First-principles data

When a neutral Vac_Hf center (site 5 of 5) in tetragonal Hf12TiAl3 (P4/mmm, #123) (32-atom supercell, referenced to the pure elements) is calculated with DFT (r2SCAN), the formation enthalpy is 2.4 eV.